Simulation summary

[DFT-PBEsol] orthorhombic Li2NaF3 (Immm, No. 71): mean separation ⟨d⟩ between sodium and its 6 closest neighbors = 2.211 Å